formula; space group; system; method; result
TmCu3I3Cl3; P-31m; H_i; the study of a defect (r²SCAN+rVV10, against HSE06's band edges); "defect formation energy at mid-gap under the most favorable growth conditions 1.03 eV; defect formation energy of interstitial hydrogen in the +1 charge state for E_F at the top of the valence band 1.47 eV"
TaMo4ReS12; P-6; H_i; the study of a defect (r²SCAN+rVV10, against HSE06's band edges); defect formation energy at mid-gap under the most favorable growth conditions 1.71 eV
MgBe12C5N2; R-3m; H_i; the study of a defect (r²SCAN+rVV10, against HSE06's band edges); defect formation energy at mid-gap under the most favorable growth conditions 3.16 eV
RbTm5TeS7; Cm; P_S; the study of a defect (r²SCAN+rVV10, against HSE06's band edges, with one trapped carrier's self-interaction removed); defect formation energy at mid-gap under the most favorable growth conditions 0.74 eV